Calculated properties

## Ba2IrMnO6 (Fm-3m), neutral Ir vacancy, 40-atom cell
r2SCAN meta-GGA results
largest on-site spin moment: 3.514 Bohr magnetons

## IrMnTiZn(110) surface (#216), film 4.2 angstroms in thickness
r2SCAN meta-GGA results
remark: doubtful
DOS within ~0.2 eV of E_F: 0.724 states/eV per atom
degree of spin polarisation around E_F: -41.12 %
largest on-site spin moment: 3.940 Bohr magnetons

## Ba2MnO4(001) surface (#139), film 13.1 angstroms in thickness
GGA-PBEsol results
remark: not the ground state
γ_surf: 0.3 J/m²

## CdCl6IrRb (#149)
MACE-MPA-0+D3(BJ) (machine-learned potential) results
V/N: 30 Å3/atom